According to r²SCAN+rVV10, the YIn₃Te₄ (100) surface (Pm3̄m, No. 221) has a surface energy of 0.38 J m⁻².
According to HSE, Li2MgO2 (P-3m1) has a computed band-gap energy of 6.82 eV.
According to G0W0 from r²SCAN, HgTh(AsO₄)₂ (I4̄, No. 82) (start: r²SCAN) has a smallest vertical quasi-particle gap at the G₀W₀ level with an r²SCAN reference of 4.41 eV and a ΔEg (direct minus fundamental, G0W0 from r²SCAN) of 0.13 eV.
According to HSE, Cs₃Cu₅O₄ (C2/m, No. 12) has a computed band-gap energy of 2.47 eV.
According to optB86b-vdW, Li₃OCl (lithium oxychloride) (P4/nmm, No. 129) has a crystal density of 1.93 g/cm3 and a formation energy ΔEcp relative to the most competing phases of 152 meV/atom.
In the lab, ZrB2 (P6/mmm) shows a work function of 3.67 eV (extrapolated to 0 K; increases linearly with temperature, thermionic emission). According to r²SCAN+rVV10, the AlB2-type zirconium diboride (101̄1) surface has a work function φ of 4.17 eV.
At the VASP (PBEsol with hybrid band edges) level, GaSb with 10% GaAs, doped with 10^18.85 cm⁻³ Zn, grown at 400 °C with anion share 0.7 and 10^−1 bar of hydrogen, annealed at 400 °C shows a log₁₀ of the valence-band hole concentration in cm⁻³ of 18.85, an acceptor ionization energy EA of 0.0118 eV, a log₁₀ of the charge carried by compensating defects in e per cm³ of 12.92 and a supersaturation expressed as a chemical potential difference of -0.377 eV.
According to GGA-PBE, H–Si–S–Si–OCH3 dimers at −1% strain has a sum of the strain and steric energies of 0.23 eV per dimer and an ionization energy of 4.29 eV.
At the r²SCAN level, the Ac₃PtGe₂ (101) surface (Pnma, No. 62) shows a surface energy of 0.64 J m⁻².
At the r²SCAN level, Pr3Pt2 (R-3) shows a formation energy of -1.01 eV/atom.
At the r²SCAN level, SrGaC₃ (P6/mmm, No. 191) shows a formation energy of -0.29 eV/atom.
At the r²SCAN level, Ti₂Cd₂N (P3̄m1, No. 164) shows a formation energy of -0.91 eV/atom.
At the r²SCAN level, K₂Cd₂O₃ (P2₁/c, No. 14) shows a magnetic moment per atom of 0.00 μ_B/atom.
At the DFT code (PBEsol) level, Si: the Si(001) surface with 2 Cl and 2 H added, structure f8907c shows an energy relative to the starting structure of -1.60 eV.
According to r²SCAN, Pd₅HgP (P4/mmm, No. 123) has a crystal density of 11.57 g/cm3, a formation energy ΔEcp relative to the most competing phases of -32 meV/atom, an energy of cohesion of 3.89 eV/atom and a DOS at EF of 0.35 per eV per atom.
According to the study of doping limits (r²SCAN, against HSE06's band edges), wurtzite ZnS (P63mc) has a p-type dopability limit above the valence band edge of -0.42 eV and an upper limit of the Fermi level under n-type doping, measured down from the CBM of 0.22 eV.